DFT results

compound  space group  system  theory  remark  result
Br₇I₅Pb₄Sr₂  #6  -  r2SCAN+rVV10  -  formation energy -1.55 eV/atom
AlCrMn(100) slab  #107  5.7 Å film  PBEsol  doubtful: the cell's symmetry or starting geometry may have kept it from a lower structure  work function 4.46 eV
Pt2CuS4  P-1  I substituting for S (next to 2 Cu and 2 Pt), 1 in 24  PBEsol  doubtful: it relaxed to a cell whose proportions differ from the given one's by over 8%  substitution energy 0.84 eV
C₂GeNb₆Sn  #38  -  r²SCAN  -  volume 15.5 Å³/atom
CCr₂Si₂Y₂  #12  -  HSE06  doubtful: it includes the strain energy of another functional's geometry  formation energy -0.32 eV/atom
ordered BeSe₀.₂₅Te₀.₇₅  #115  Bi_Te (site 1 of 2), 1 in 24  r2SCAN+rVV10  -  calculated widest gap near the Fermi level 1.903 eV; calculated gap between filled and empty levels 0.000 eV
Pd3AuZn4  P4/mmm  (110) surface, 4.1 Å film  PBEsol  doubtful  work function 4.68 eV
Al₅Co₄Ir(110) slab  #123  6.1 Å film  HSE06  -  work function 4.74 eV
BaMg₆Sn₂  #123  V_Sn⁰, 36-atom cell, from the pure elements  rev-vdW-DF2  doubtful: it includes the strain energy of another functional's geometry  formation energy 1.41 eV
Au₄In₃Sb  #25  Hg_Au (next to 2 Au, 3 In and 4 Sb), 1 in 16  PBEsol  -  density of states within about 0.4 eV of the Fermi level 0.333 states/eV per atom
InPtTh(10-10) slab  #189  19.5 Å film  HSE06  doubtful: it includes the strain energy of another functional's geometry  surface energy 1.54 J/m2
C₃Mo₂Ta₂(001) slab  #12  15.6 Å film  r2SCAN+SOC  -  surface energy 2.34 J/m2
VW₂  #139  Ti_V, 1 in 9  MACE-MPA-0 (machine-learned potential)  -  substitution energy 0.17 eV
η-Mn₃N₂(101) slab  -  10.9 Å film  PBEsol  not the ground state; doubtful: the cells may be in different spin or electronic states, so their differences needn't come from the stated change  surface energy 1.70 J/m2
BrLuO  #166  sheet, 1 layer  HSE06+D3  -  ionization potential 7.98 eV
CMg₂Sc₆  #225  B_C, 1 in 4  r²SCAN  -  density of states within about 0.4 eV of the Fermi level 0.991 states/eV per atom